First-principles data

When Mg3Zn11 (Immm, orthorhombic) is calculated with r2SCAN, the n(Zn 3d) per atom summed over filled states is 10 and the Zn 3d-band center vs. EF (occupied states) is -7.80 eV.

When Hf2Ru5GaB2 (P4/mbm, tetragonal) is calculated with r2SCAN, the DOS at EF with SOC is 0.59 per eV per atom.

We ran r²SCAN+rVV10 on PrAs (P4/mmm, tetragonal) and found that its absorptive part of the interband relative permittivity at 3 eV is 15 and its absorptive part of the interband relative permittivity at 5 eV is 8.4.

We ran r²SCAN+rVV10 on CrNb2S6 (C2/m, monoclinic) and found that its elastic stiffness constant C11 is 44.6 GPa, its elastic stiffness constant C12 is 19.2 GPa, its elastic stiffness constant C13 is 40.7 GPa, its elastic stiffness constant C22 is 157 GPa, its elastic stiffness constant C23 is 21.0 GPa and its elastic stiffness constant C33 is 65.7 GPa.

We ran r²SCAN+rVV10 on CsMnSe2 (C2/c, monoclinic) and found that its K/G is 2.19, its longitudinal sound velocity is 2.39 km s⁻¹, its transverse elastic wave velocity vt is 1.27 km s⁻¹, its Debye velocity is 1.42 km s⁻¹, its Debye temperature (ΘD) is 133 K and its κph,min is 0.27 W/m-K.

We ran r2SCAN on Na2PbO2 (Pbcn, orthorhombic) and found that its mean Bader basin volume V_Bader of Na is 9.0 Å3, its mean Bader basin volume V_Bader of Pb is 31.8 Å3 and its mean Bader basin volume V_Bader of O is 18.2 Å3.

When Pd4Sn3Ge (Pm) is calculated with r2SCAN, the elastic stiffness constant C44 is 48.7 GPa, the elastic stiffness constant C55 is 71.3 GPa, the elastic stiffness constant C66 is 75.5 GPa, the elastic stiffness constant C15 is 3.4 GPa, the elastic stiffness constant C25 is -1.7 GPa and the elastic stiffness constant C35 is -4.5 GPa.

We ran r2SCAN on TiCr2Al5 (I4/mmm, tetragonal) and found that its d ln M/d ln V is 0.97 and its bulk modulus is 108 GPa.

We ran HSE06 on KOsONCl5 (P21/m) and found that its calculated band gap is 2.0 eV.

When Ca2Co3O8 (P-1, triclinic) is calculated with r²SCAN+U shifted to the HSE06 gap, the n (λ = 589 nm, E at 24° to c) is 2.44, the refractive index n at 15° from [100] (λ = 589 nm) is 2.71 and the index of refraction at 24° to the b-axis for a wavelength of 589 nm is 2.88.

We ran r²SCAN+rVV10 on FrBr2 (I4/mmm) and found that its V/N is 44 Å3/atom.

We ran r²SCAN+U+rVV10 on LiAgCuBr4 (Imma, orthorhombic) and found that its ΔHf is -0.8 eV per atom.